Computed values

crystal & case & functional & remark & result \\
\hline
S substituting for Co at the coincidence interface of Si-terminated CoSi2(111) with N-terminated wurtzite AlN(000-1) & most favorable segregation site, 1 solute per 1.10 nm², supercell with 9:13 surface cells, rotation angle 13.9°, in-plane strains in AlN of 0.7% and 0.7% & r2SCAN & an idealized interface, with no sites tried inside the AlN & distance from the S solute to the nearest Si atom 2.16 Å; distance from the S solute to the nearest Co atom 2.27 Å; distance from the S solute to the nearest Al atom 2.88 Å; distance from the S solute to the nearest N atom 2.94 Å; net atomic charge of the S solute (Bader) -1.29 e; site volume of the S solute from Voronoi tessellation 15.5 Å^3 \\
S substituting for Ni at the coincidence interface of Pnma NiSi(010) with two sheets of graphene & most stable site, one solute atom per 1.13 nm², matched at 4:21 surface cells, rotated by 12.6°, graphene strained by 2.4% and 1% & r2SCAN+rVV10 & an idealized interface, with no sites tried inside the graphene & distance from the S solute to the nearest Si atom 2.18 Å; distance from the S solute to the nearest Ni atom 2.22 Å; distance from the S solute to the nearest C atom 2.89 Å; net atomic charge of the S solute (Bader) -1.19 e; site volume of the S solute from Voronoi tessellation 18.1 Å^3 \\